Q: What does PBEsol+D3 give for ZnIn₂O₄ in Cmcm, orthorhombic (remark: doubtful: it includes the strain energy of another functional's geometry)?
A: The enthalpy of formation is -1.58 eV atom⁻¹.

Q: What does r2SCAN give for fluorite-type PtSn₂ in Fm-3m, cubic ((110) biaxial strain, ε∥ = +2.4%, ε⊥ = 0)?
A: The near-Fermi-level density of states (DOS, window half-width ≈ 0.2 eV) is 0.339 states/eV per atom, the mean Fermi speed is 9.167 10⁵ m/s, the total energy per atom referenced to zero strain is 17.70 meV/atom and the ⟨σ∥⟩ (tension positive) is 4.987 GPa.

Task: estimate the SevenNet-l3i5 (machine-learned potential) result for Ba3Lu4O9 in R32.
Answer: shear modulus (VRH average) 56.10 GPa, isotropic Young's modulus in the Voigt–Reuss–Hill (VRH) scheme 143.3 GPa, C11 196.8 GPa, C12 75.99 GPa, C13 50.32 GPa and C33 217.7 GPa

Task: estimate the PBEsol result for CaAg2La in Fm-3m (on the lattice of CaMg2La).
Answer: near-Fermi-level density of states (DOS, window half-width ≈ 0.2 eV) 0.894 states/eV per atom and mean Fermi speed 4.031 10⁵ m/s

Task: estimate the r2SCAN result for Mn3FeNi2Al6 in Cmmm.
Answer: near-Fermi-level density of states (DOS, window half-width ≈ 0.4 eV) 0.469 states/eV per atom, degree of spin polarisation around EF -7.10 % and largest atomic spin magnetic moment 2.860 μ_B

Q: What does SevenNet-0 (machine-learned potential) give for Cs₂TlInTe₂ in Pm, monoclinic (1:1 superlattice) (remark: doubtful: it relaxed to a cell whose proportions differ from the given one's by over 8%)?
A: The enthalpy of formation is -0.69 eV atom⁻¹.

Task: estimate the r2SCAN result for MnPd7 in Fm-3m (on the lattice of MnFe7) (remark: doubtful: two programs disagree under PBEsol).
Answer: near-Fermi-level density of states (DOS, window half-width ≈ 0.2 eV) 0.915 states/eV per atom, degree of spin polarisation around EF -24.20 % and largest atomic spin magnetic moment 4.106 μ_B

Task: estimate the LDA result for Co₄Ti₃Fe in Im-3m, cubic (fixed Co₄Mn₃Fe cell).
Answer: near-Fermi-level density of states (DOS, window half-width ≈ 0.2 eV) 1.277 states/eV per atom, degree of spin polarisation around EF -57.43 % and largest atomic spin magnetic moment 2.004 μ_B

Q: What does HSE06 give for SrCd₄ in I4/mmm, tetragonal?
A: The bulk modulus B is 37 GPa.

Q: What does PBEsol give for ordered Cs₁.₅Rb₀.₅LiP in Pm, monoclinic (uniaxial strain ∥ [100]: -1.5%) (remark: doubtful)?
A: The direction-averaged optical dielectric constant is 6.468 and the long-wavelength index of refraction (isotropic average) is 2.543.

Task: estimate the r2SCAN+D3(BJ)-ATM result for SrS₂O₆ in R3, rhombohedral.
Answer: εs 3.6

Q: What does HSE06 give for Cs2RbMg3H9 in R-3m (-3% uniaxial strain along [11-20], other dimensions held)?
A: The calculated Eg is 3.89 eV.